Calculated properties

We ran DFT (PBEsol) on the Ta-Cu compound TaCu [R-3m] (+0.75% biaxial strain in the (0001) plane) (remark: doubtful) and found that its strain energy is 1.657 meV atom⁻¹.
We ran PET-MAD-S 1.6+D3(BJ) (machine-learned potential) on TiSi₂O₆ [C2] (+1.6% biaxial strain in the (001) plane) and found that its strain energy is 1.314 meV atom⁻¹ and its direction-averaged in-plane stress σ_ip (positive for tension) is 0.871 GPa.
When Si₃Ge₃N₈ [Cc] (+1.8% shear strain between [001] and [010]) is calculated with SevenNet-l3i5 (machine-learned potential), the strain energy is 1.171 meV atom⁻¹ and the shear stress is 1.782 GPa.
We ran SevenNet-l3i5+D3(BJ) (machine-learned potential) on Cs₂YAsSe [P-6m2] (+2% biaxial strain in the (0001) plane, other dimensions held) and found that its strain energy is 7.872 meV atom⁻¹ and its direction-averaged in-plane stress σ_ip (positive for tension) is 1.347 GPa.
When the magnesium cadmium fluoride MgCdF₄ [Cmmm] (+1% biaxial strain in the (001) plane, other dimensions held) is calculated with DFT (PBEsol), the strain energy is 1.050 meV atom⁻¹ and the direction-averaged in-plane stress σ_ip (positive for tension) is 1.930 GPa.
When the Pt-Ni-Cu compound Pt₂NiCu₉ [P4/mmm] (-3% biaxial strain in the (110) plane) is calculated with EAM (force field), the strain energy is 19.41 meV atom⁻¹ and the direction-averaged in-plane stress σ_ip (positive for tension) is -9.086 GPa.
When marcasite-type RuSb₂ [Pnnm] (+2% biaxial strain in the (001) plane, other dimensions held) is calculated with rev-vdW-DF2, the strain energy is 16.57 meV atom⁻¹ and the direction-averaged in-plane stress σ_ip (positive for tension) is 5.627 GPa.
We ran SevenNet-l3i5 (machine-learned potential) on Ga₃Al₃P₄As₂ [Pmm2] (+2% uniaxial strain along [010]) and found that its strain energy is 2.619 meV atom⁻¹ and its uniaxial stress (+ tensile, − compressive) is 1.932 GPa.
We ran SevenNet-0 (machine-learned potential) on In5Bi3 [I4/mcm] (+0.75% uniaxial strain along [110]) and found that its strain energy is 0.023 meV atom⁻¹ and its uniaxial stress (+ tensile, − compressive) is 0.047 GPa.
When the magnesium arsenide Mg₃As₂ [Pn-3m] (+0.8% biaxial strain in the (001) plane) is calculated with SCAN, the strain energy is 0.977 meV atom⁻¹ and the direction-averaged in-plane stress σ_ip (positive for tension) is 0.883 GPa.
We ran RPBE on Cd₃HgSTe₃ [Pm] (-0.5% biaxial strain in the (100) plane) and found that its strain energy is 0.385 meV atom⁻¹ and its direction-averaged in-plane stress σ_ip (positive for tension) is -0.349 GPa.
When the strontium nickel tin hydride SrNiSnH [P4/nmm] (+2.4% biaxial strain in the (100) plane, other dimensions held) is calculated with PET-OMat-S (machine-learned potential), the strain energy is 5.578 meV atom⁻¹ and the direction-averaged in-plane stress σ_ip (positive for tension) is 1.880 GPa.